With hybrid DFT (HSE06), we obtain for BaVZnF6 (space group P312) a net magnetization of 0.33 μB per atom.